DFT results

Q: What does r2SCAN+rVV10 give for the band of the wag of CH2 bonded to C and Mo (mixed with the rock of CH3 bonded to C; one mode per cell) at the reacting site after the step O-MoCl4* + AlEt3 → O-MoEtCl3* + AlEt2Cl (earlier: MoCl5 binds at O-H and loses Cl as HCl) on α-cristobalite SiO2(101) with a single-silanol density of 4.9 nm⁻² (1.6 nm² cell) (remark: such values missed their lab check in r2SCAN+rVV10; the product may have lower forms)?
A: The vibrational frequency in the harmonic approximation is 1167 cm-1 and the harmonic wavenumber after deuteration (H → D) is 963 cm-1.